First-principles data

crystal & symmetry & method & enthalpy of mixing ΔH_mix from the P-3m1 end members Sc₂GaN₃ and Sc₂InN₃ [meV atom⁻¹] \\
\hline
Sc₆InGa₂N₉ & P-31m & PBE & 10.96 \\